- C2N2H5Cl (space group Cmc21), sheet, 1 layer: rev-vdW-DF2 calculated smallest direct gap 4.856 eV
- tetragonal Mg2TaPt3 (space group P4/mmm), (101) face, 11.1 Å film: r²SCAN avg. NN distance rNN 2.694 Å, film thickness measured between the outermost atomic centers 11.04 Å, minimum interatomic distance 2.607 Å
- Y2Cu2GeSn (space group P3m1): GGA-PBEsol bulk modulus B0 93 GPa
- tetragonal CuIr2Al4 (space group P4/mmm): LDA average DOS within approximately ±0.4 eV of the Fermi level 0.364 states/eV per atom